[HSE06] monoclinic RuAsTe in No. 14, (0 0 1) surface plane, d_slab = 8.8 Å (remark: doubtful: it includes the strain energy of another functional's geometry): surface energy = 1.2 J/m²
[MACE-MPA-0 (machine-learned potential)] stetindite (cerium(IV) silicate), (1 1 0) surface plane, d_slab = 4.9 Å: surface energy = 0.9 J/m²
[r2SCAN+SOC] tetragonal Ti4Nb4Ir in No. 139, (1 1 0) surface plane, d_slab = 13.6 Å (remark: doubtful: it includes the strain energy of another functional's geometry): surface energy = 2.2 J/m²
[HSE06] tetragonal HfTi4C5 in No. 139, (1 1 0) surface plane, d_slab = 4.4 Å (remark: doubtful: it includes the strain energy of another functional's geometry): surface energy = 1.8 J/m²